Calculated properties

When ZrSc4Al (P4/mmm, No. 123) is calculated with PBEsol, the DOS within ~0.2 eV of E_F is 1.163 states/eV per atom, the VRH shear modulus G is 39.12 GPa, the aggregate Young's modulus Y (VRH) is 98.63 GPa, the C11 is 121.7 GPa, the C12 is 22.71 GPa and the C13 is 59.59 GPa.

When WBi6O12 (R-3, No. 148) is calculated with PBEsol, the calculated minimum direct band gap is 2.451 eV.

When BaP (P-62m, No. 189) is calculated with HSE03+SOC, the calculated minimum direct band gap is 1.100 eV.

We ran PBEsol on RbBa2TaO5 (Immm) (-0.8% biaxial strain in the (010) plane) and found that its lowest ω_opt(Γ) (< 0 if imaginary) is 53.18 cm⁻¹, its orientationally averaged electronic relative permittivity ε_r,∞ is 4.228 and its polarization-averaged long-wavelength refractive index is 2.056.